Calculated properties

tetragonal AgPt₉Mg₂ [P4/mmm, #123], magnesium-site indium (In_Mg), 1/8 substitution; SevenNet-l3i5 (machine-learned potential); substitution energy: 0.8 eV
orthorhombic CoFe₇ [Fmmm, #69], cobalt-site platinum (Pt_Co), 1/4 substitution; PBEsol (remark: doubtful); lattice constant a: 4.827 Å; lattice constant b: 7.077 Å; lattice constant c: 9.660 Å; mean distance from the doped site to its 12 nearest neighbours: 2.508 Å; change in volume per atom: 1.889 %
RuPdGa2 [P4/mmm], (110) surface, 10.8 Å film; PBEsol; work function: 4.9 eV
orthorhombic Pt₆MnMg₅ [Immm, #71]; PBEsol+DMFT; largest lasting moment of a d shell in the paramagnet: 3.962 μB; largest instantaneous moment of a d shell: 4.054 μB
monoclinic Ti₅O₂ [C2/c, #15], (001)-oriented surface, 8.0-Å-thick slab; LDA; work function: 3.0 eV
monoclinic AlAuPd₄ [C2/m, #12], neutral hydrogen interstitial defect (Hᵢ), 36-atom supercell; r2SCAN+SOC; density of states within about 0.4 eV of the Fermi level: 0.460 states/eV per atom
tetragonal Ir₃Sc₂Y [P4/mmm, #123]; MGGAC (remark: doubtful); density of states within about 0.2 eV of the Fermi level: 0.273 states/eV per atom
perovskite GaYO₃ [Pnma, #62], oxygen-site phosphorus (P_O) (4-fold site), 1/24 substitution; vdW-DF-cx; net spin moment of the cell: 1 μB; largest spin moment on one atom: 0.530 μB
monoclinic Sn₂Ag₂Au₃ [C2/m, #12]; WC; density of states within about 0.2 eV of the Fermi level: 0.356 states/eV per atom
SrPbH6 [R-3]; r2SCAN (remark: doubtful: two programs disagree under PBEsol); extinction coefficient at 589 nm: 0.462
trigonal GaIn₂P₂As [P-3m1, #164], (11-20)-oriented surface, 9.5-Å-thick slab; PBEsol; surface energy: 0.6 J/m2
rhombohedral ZnKRb₃P₂ [R3m, #160]; r2SCAN; lattice constant a: 5.864 Å; lattice constant c: 26.37 Å
BaOsF6 [R-3m], (11-20) surface, 7.5 Å film; HSE06; surface energy: 0.2 J/m2
monoclinic CrVTi₄N₆ [C2/m, #12], neutral nitrogen interstitial (Nᵢ), 24-atom supercell; r2SCAN (remark: doubtful); largest spin moment on one atom: 2.070 μB
InGaSSe [C2/m], Al substituting for Ga, 1 in 6; r2SCANh; calculated widest gap near the Fermi level: 1.986 eV; calculated gap between filled and empty levels: 1.986 eV
orthorhombic TiWNb₂O₈ [Cmmm, #65], (010)-oriented surface, 10.3-Å-thick slab; HSE06 (remark: doubtful: it includes the strain energy of another functional's geometry); surface energy: 1.2 J/m2